| Compound | Symmetry | Case | Functional | Remark | Result |
|---|---|---|---|---|---|
| amorphous InGaZnO4 | - | O atom (of those within 4 Å) whose 1s level changes most at an O vacancy (charge +2) | HSE06 on r2SCAN geometries | such values missed their lab check; a learned potential made the glass; some sites include a lasting rearrangement of the glass | size of the quadrupole coupling C_Q of ¹⁷O (mean over the 11 sites where it's bonded to 1 In, 1 Ga and 2 Zn) 2.62 MHz |
| amorphous Ga₂O₃ (a-Ga₂O₃) | - | O atom (bonded to 3 Ga; 3.12 Å from the defect) at interstitial H (charge -1; as H on metal; nearest metals Ga at 1.5 Å, Ga at 2.5 Å, Ga at 2.8 Å, Ga at 3.0 Å and Ga at 3.2 Å) | HSE06 on r2SCAN geometries | such values missed their lab check; a learned potential made the glass; usually not the lowest form at this charge; includes a lasting rearrangement of the glass | quadrupole coupling C_Q of ¹⁷O 4.95 MHz |
| clean Al(111) | - | reaction Cu(acac)2 → Cu(acac)* + acac* (dissociative adsorption), periodic surface cell, 1.10 nm² | rev-vdW-DF2//r2SCAN+rVV10 | not checked against measurements | reaction energy (from the separated reactants to the product) -3.46 eV; reaction energy (from the separated reactants to the product, at the best site found) -3.62 eV |
| aqueous cleavage of the Si-Si bond of SiH(OSiH3)(SiH3)-SiH3 (a cluster model of silicon's native oxide) by OH⁻ with N(CH3)4⁺ | - | 3 more waters included explicitly, 1 mol dm⁻³ etchant with its components already associated, proceeds associatively | ωB97M-V/SMD//B3LYP-D4 | this method missed its lab check; in ωB97M-V/SMD it lies below a neighboring minimum, so is no barrier from that side | Gibbs energy of the first transition state relative to the separated reactants (Si-O forms and H transfer, 25 °C) 23.8 kJ/mol; Gibbs energy of the third transition state relative to the separated reactants (H transfer, 25 °C) -9.8 kJ/mol |
| amorphous mixed oxide of indium, gallium and zinc in the atomic proportions 2:1:3 | - | In atom (with a share of the trapped electrons; neighbours O at 2.10, 2.10 and 2.14 Å; nearest metal Zn at 2.59 Å; 3.96 Å from the defect) at interstitial H (charge -1; as a hydroxyl; nearest metals Zn at 2.6 Å, Zn at 2.6 Å, In at 2.6 Å, In at 2.8 Å and In at 2.8 Å) | HSE06 ΔSCF on r2SCAN geometries | not checked against measurements; a learned potential made the glass; it may ionize in a larger cell; metals trap two of the electrons, and in HSE06 such forms are almost never as stable as charge +1; includes a lasting rearrangement of the glass; without the cell's charged background, about 0.2 eV higher per unit of positive charge | core-level In 3d binding-energy shift (relative to its element's mean in the defect-free film) -0.94 eV |
| lone Zn adatom on W(110) with 0.5 ML of O preadsorbed at threefold hollows in a (2×1) pattern | - | no reaction with the surface | DFT-PBEsol | the same calculation in r2SCAN+rVV10 missed its lab check | binding energy against the free atom (positive if bound) 1.08 eV |
| aqueous-phase HF attack cleaving the Ti–N linkage of the Ti(OH)₃-NHTi(OH)₃ cluster representing an oxidized titanium nitride surface | - | 3 extra explicit H2O, [etchant] = 1 M, incoming ligand coordinates to the metal first | ωB97M-V/C-PCM//B3LYP-D4 | this method missed its lab check; rough, as its top isn't a saddle; the metal has fewer neighbors than in many solids, so may react far more easily than its film; the metal may hold too few waters; ωB97M-V's barriers on metals are below measured ones; forms with a further bridge, which can be much lower, were left out | Gibbs energy barrier at 25 °C (largest rise from the reactants or any minimum reached first) 23.3 kJ/mol; log10 of the Eyring rate per bond in s⁻¹ (25 °C, 1 mol/L of etchant) 8.7 |
| carbon substituting for oxygen together with added hydrogen near the amorphous Al₂O₃/amorphous InGa₃Zn₂O₈ interface | - | distance from interface 1 into the amorphous InGa₃Zn₂O₈: 1.8 Å | DFT-r2SCAN | one site in one model; includes a wider rearrangement of the stack; an unsure charge correction; the passivant doesn't stay bonded at the defect; its depth differs with its charge; not checked against measurements | binding energy (positive if bound) relative to a free H atom (charge +4 before and after) 1.73 eV |
| SiI₃_ad → SiI₂_ad + I_ad on TiSi₂(021) (C49 phase, Si termination, axes b > c > a) | - | - | optB88-vdW//rev-vdW-DF2 | not checked against measurements; the surface itself rearranges; an adsorbate has partly split | reaction energy (each species adsorbed separately) -0.56 eV |
| Ge(100)-(2×1) surface with one SH and one H per dimer (all SH on the same side of the dimer row) | - | etch step (*Ge)2(*GeH)Ge(SH) + HCl(g) → (*Ge)2(*GeH)GeCl + H2S(g) (HCl replacing SH), reacting Ge with initial Ge–S 2.27 Å and Ge–Ge 2.45, 2.46, 2.51 Å, 2.27 Å bond cleaved, 1.28 nm² supercell | HSE06-D3(BJ)//r2SCAN+rVV10 | its k-points omit Γ, so the gap may be too wide | calculated gap of the thin slab with its surface states (before the step) 1.73 eV; highest occupied level of the slab (before the step, relative to vacuum) -5.61 eV; lowest unoccupied level of the slab (before the step, relative to vacuum) -3.87 eV; calculated gap of the thin slab with its surface states (at the transition state) 1.55 eV; calculated gap of the thin slab with its surface states (after the step, with any gaseous product gone) 1.75 eV; highest occupied level of the slab (after the step, with any gaseous product gone, relative to vacuum) -5.70 eV |
| interstitial hydrogen near the interface between Si₃N₄ and Si(111) | - | 0.6 Å from interface 1 in a-Si₃N₄, bonded to 1 N for q = +1 and to 1 Si for q = -1 | HISS | one site in one model; one charge is only metastable; its rebonding leaves an atom further out short of a bond; the same calculation in HSE06 missed its lab check | transition level above valence band of Si (+1/0) 1.82 eV |
| amorphous Ga-Zn oxide (Ga:Zn = 1:2) | - | O atom (bonded to 1 Ga and 2 Zn; 3.10 Å from the defect) at an O vacancy holding two H (charge +2; as one H on metal and a hydroxyl; the missing O was bonded to 1 Ga and 3 Zn; nearest metals Zn at 1.7 Å, Zn at 2.0 Å, Zn at 2.9 Å, Ga at 3.0 Å and Zn at 3.1 Å) | LAK on r2SCAN geometries | such values missed their lab check; a learned potential made the glass; includes a lasting rearrangement of the glass | quadrupole coupling C_Q of ¹⁷O 3.55 MHz |
| aqueous cleavage of the Si-Si bond of SiF3-SiH2CH3 (a cluster model of carbon-doped silicon) by HF | - | 3 extra explicit H2O, [etchant] = 1 M, associative pathway | LC-ωPBE-D3(BJ)/SMD//B3LYP-D4 | this method missed its lab check; the change with temperature is unreliable | log10 of the Eyring rate per bond in s⁻¹ (80 °C, 1 mol/L of etchant) -7.7 |
| the reaction Ir(CH2CHCH2)(CO)3* → Ir(CH2CHCH)(CO)3* + H* on Ir(211) precovered with 2.2 CH2CHCH2 per nm² | - | 1.82 nm² cell | rev-vdW-DF2 | this method missed its lab check on clean surfaces' barriers; it may split as it lands | activation barrier from the adsorbed reactant 0.57 eV |
| As-vacancy defect near the interface of pseudomorphically strained In₀.₅Ga₀.₅As on InP(001) | - | In₀.₅Ga₀.₅As side of interface 1, d = 6.6 Å, NN = 2 Ga + 2 In | DFT-HSE06 | one site in one model; one charge is only metastable; the defect moves or rebonds away from this site; not converged with the cell's size; this method missed its lab check; includes rebonding | mass-weighted displacement ΔQ between the charge states (-1/-3) 12.6 amu^½ Å |
| the reaction H2O* + Cl* → HCl* + OH* on Rh(211) precovered with 5.6 Cl per nm² | - | 1.07 nm² cell | rev-vdW-DF2 | this method missed its lab check on clean surfaces' barriers | activation barrier from the separately adsorbed reactants 1.49 eV; reverse activation barrier from the separately adsorbed products 0.51 eV; energy of the transition state less that on the clean surface, both relative to the gas 1.14 eV |
| Co(CH2CHCH2)(CO)3 adsorbed on Si-terminated CoSi2(111) precovered with 6.1 Co per nm² | - | 1.49 nm² cell | optB88-vdW//rev-vdW-DF2 | the same calculation in rev-vdW-DF2 missed its lab check on clean surfaces; a bond is so stretched that an adsorbate may be little more than its pieces | adsorption energy (negative if bound) -2.77 eV |
| reaction CoCp(CO)2* → Co(CO)2* + (Cp)* on Co/Si-terminated CoSi(100) precovered with 14.1 Si per nm² | - | cell cross-section 1.56 nm^2 | RPBE//rev-vdW-DF2 | the barrier may be too high, as the path starts above the reactants' lowest state; the surface itself rearranges; DFT didn't follow the whole path | energy of the transition state relative to the gas-phase reactant 0.55 eV |
| amorphous indium zinc oxide with an atomic In:Zn ratio of 2:1 | - | O atom (bonded to 1 In and 3 Zn; 2.62 Å from the defect) at an O vacancy with one H 3.8 Å away (charge -1; as H on metal; the missing O was bonded to 3 In and 1 Zn; the metals nearest to the vacant site are Zn at 1.8 Å, In at 1.8 Å, In at 2.2 Å, Zn at 2.9 Å and In at 3.2 Å) | HSE06 on r2SCAN geometries | such values missed their lab check; a learned potential made the glass; it may ionize in a larger cell; metals trap two of the electrons, and in HSE06 such forms are almost never as stable as charge +1; the sign means little, as η is near 1 | quadrupole coupling C_Q of ¹⁷O -2.10 MHz |
| non-crystalline As₂Se₃ | - | reaction As-Se + HF → As-F + H-Se of one molecule with one As-Se bond, representative scissile bond of 2.41 Å, attacked As center 3-fold coordinated by Se, departing Se 2-fold by As with a bond angle of 94° | transition-state theory on r2SCAN+rVV10 | not checked against measurements; a learned potential made the glass; the highest of 2 saddles; no tunnelling or back reaction | log10 of the prefactor in s⁻¹ (including the zero-point term, 25 °C) 13.3; log10 of the rate constant in s⁻¹ (once the molecule is beside the bond, 400 °C) 2.3; log10 of the rate per bond in s⁻¹ (in equilibrium with the gas at 1 bar, 400 °C) -1.1; log10 of the prefactor in s⁻¹ (including the zero-point term, 400 °C) 12.7; log10 of the rate constant in s⁻¹ (once the molecule is beside the bond, 900 °C) 6.5; log10 of the rate per bond in s⁻¹ (in equilibrium with the gas at 1 bar, 900 °C) 2.0 |
| face-centered cubic platinum | - | P substitutional | DFT-PBEsol | this method missed its lab check | change in formation energy at a hydrostatic volume change of -1.5% -2 meV; change in formation energy at a hydrostatic volume change of +1.5% -11 meV; change in formation energy at -2% biaxial strain in the (111) plane in the most favourable orientation -92 meV; change in formation energy at +2% biaxial strain in the (111) plane in the most favourable orientation -98 meV; change in formation energy at -1% strain under uniaxial stress along [100] in the most favourable orientation -19 meV; change in formation energy at +1% strain under uniaxial stress along [100] in the most favourable orientation -39 meV |
| Ba-doped tetragonal (P42/nmc) Hf₀.₅Zr₀.₅O₂ with Ba on 6.25% of cation sites and compensating vacancies on 3.12% of O sites | - | in-plane lattice fixed to the polar phase's (001) plane at 0% biaxial strain, most stable orientation of this phase, one Hf₁₅Zr₁₅Ba₂O₆₂ special quasirandom structure | r2SCAN+rVV10 | the tetragonal cell is distorted, and is tetragonal only on average | mean Bader charge of Ba 1.54 e; mean Bader charge of Hf 2.72 e; mean Bader charge of Zr 2.69 e; mean Bader charge of O -1.36 e |
| Ni | Fm-3m | free-standing 1.8 nm thick (111) film, 9 atomic layers | r2SCAN on rescaled PBEsol geometries | - | density of states at the Fermi level 1.06 states/(eV atom) |
| wurtzite gallium nitride | - | Mn-vacancy pair (Mn(Ga)–V(N)), charge +1, spin 2, about Cs symmetry, nucleus: Ga with 4 N at 1.93 to 1.98 Å, 3.12 Å from the atom with the most spin, mean of 2 alike | r2SCAN on HSE06 geometries | - | quadrupole coupling eQVzz/h of ⁶⁹Ga 12.3 MHz; net spin on the atom (in its Voronoi cell) 0.003 electrons |
| amorphous mixed oxide of indium, gallium and zinc in the atomic proportions 1:3:6 | - | O atom (bonded to 1 Ga and 3 Zn; 2.64 Å from the defect) at an O vacancy holding two H (charge +2; as one H on metal and a hydroxyl; the missing O was bonded to 1 Ga and 3 Zn; nearest metals Ga at 1.6 Å, Zn at 2.1 Å, Zn at 2.1 Å, Zn at 2.6 Å and In at 3.4 Å) | DFT-r2SCAN | not checked against measurements; a learned potential made the glass; without the cell's charged background, about 0.2 eV higher per unit of positive charge; with the core hole its sign may differ | initial-state O 1s binding-energy shift (relative to its element's mean in the defect-free film) 0.77 eV; initial-state O 1s binding-energy shift (relative to the same atom without the defect) 0.47 eV |
| amorphous indium zinc oxide with an atomic In:Zn ratio of 1:3 | - | O atom (neighbours Zn at 2.01 Å (which has 4 O), Zn at 2.02 Å (4 O), In at 2.17 Å (5 O), In at 2.36 Å (5 O); 2.58 Å from the defect) at an O vacancy (charge +2; the missing O was bonded to 2 In and 2 Zn; nearest metals In at 2.4 Å, In at 2.5 Å, Zn at 2.5 Å, Zn at 2.9 Å and Zn at 2.9 Å), broadening of 1 eV, energy axis shifted so the ZnO peak matches experiment | r2SCAN with a full core hole | such values missed their lab check; a learned potential made the glass | onset of the O K-edge absorption (where the cross-section reaches 0.25 Mb) 531.53 eV; centroid of the O K-edge absorption (over 528 to 548 eV) 538.03 eV; peak energy of the O K-edge absorption (1st of 3 peaks) 534.3 eV; peak energy of the O K-edge absorption (2nd of 3 peaks) 537.3 eV; peak energy of the O K-edge absorption (3rd of 3 peaks) 544.2 eV |
| SiH₂Cl₂* → SiH₂Cl* + Cl* on the Si-terminated NbSi₂(101̄2) surface with 3.9 N(CH₃)₂/nm² preadsorbed | - | cell cross-section 1.53 nm^2 | rev-vdW-DF2 | this method missed its lab check on clean surfaces' barriers; an adsorbed state may be short-lived; it may split as it lands; the barrier may be far too high, as the path may not begin at the reactant's lowest pose; the layer rearranges into a higher form than its reference, and a lower one may exist; getting through the layer probably has a higher barrier; the saddle is mainly another motion than the bond's breaking; further bonds break past the saddle | activation barrier from the adsorbed reactant 0.45 eV |
| cubic yttria | Ia3̄, #206 | Ca-Ge pair (Ca(Y)–Ge(Y)), lowest-energy configuration for each charge state | DD-r2SCAN | not checked against measurements | relaxation volume (charge +2, Fermi level at the valence band top) -3.0 Å³; relaxation volume (charge +2, Fermi level at the conduction band bottom) 6.3 Å³ |
| otherwise H-covered InN(0001) | - | reaction GaCl3(g) + NH2* → NH(GaCl2)* + HCl(g) (exchange with a surface group; the two bonds swap partners) at a surface In atom, H on three top atoms in four, a neighbouring In bears H, 1.30 nm² cell | RPBE//r2SCAN+rVV10 | not checked against measurements; other bonds change too; the surface rearranged as it relaxed | reaction energy (from the separated reactants to the separated products) 0.41 eV; reaction energy (from the separated reactants to the adsorbed products, before desorption) 0.43 eV; desorption energy of the gaseous product -0.02 eV |
| amorphous In₂O₃ (a-In₂O₃) | - | O atom (bonded to 3 In; 2.69 Å from the defect) at an O vacancy with one H 2.5 Å away (charge -1; as H on metal; the missing O was bonded to 3 In; the metals nearest to the vacant site are In at 1.7 Å, In at 2.0 Å, In at 2.5 Å, In at 3.3 Å and In at 4.0 Å) | DFT-r2SCAN | not checked against measurements; a learned potential made the glass; it may ionize in a larger cell; metals trap two of the electrons, and in HSE06 such forms are almost never as stable as charge +1; without the cell's charged background, about 0.2 eV higher per unit of positive charge; with the core hole its sign may differ | initial-state O 1s binding-energy shift (relative to its element's mean in the defect-free film) 0.04 eV; initial-state O 1s binding-energy shift (relative to the same atom without the defect) 0.04 eV |
| MFM capacitor at V = 0 (film: Pca21 Hf₀.₅Zr₀.₅O₂ (001), both electrodes: TiN (111) with Ti termination) | - | 8 cation planes thick, ordered alloy, rock-salt TiN strained to fit the film, abrupt single-domain model, polarization counted from cubic fluorite, polarized from bottom to top, with one added O atom between cation planes 2 and 3 from the bottom, one per 79 Å², neutral cell, planes counted from the interface that the polarization points away from | r2SCAN+rVV10 | not checked against measurements; the film became distorted at an interface | mean cation Bader charge in cation plane 7 2.55 e; mean cation Bader charge in cation plane 8 1.99 e |
| gaseous Hf(SiCl3)Cl3 | - | name: trichloro(trichlorosilyl)hafnium | G0W0@ωB97X-D3(BJ)//ωB97X-D3(BJ) | not checked against measurements | binding energy of occupied level 1 (counted from the highest, with levels of like energy grouped) 10.0 eV; binding energy of occupied level 2 (counted from the highest, with levels of like energy grouped) 11.7 eV; binding energy of occupied level 3 (counted from the highest, with levels of like energy grouped) 12.1 eV; binding energy of occupied level 4 (counted from the highest, with levels of like energy grouped) 12.4 eV; binding energy of occupied level 5 (counted from the highest, with levels of like energy grouped) 12.8 eV; binding energy of occupied level 6 (counted from the highest, with levels of like energy grouped) 13.2 eV |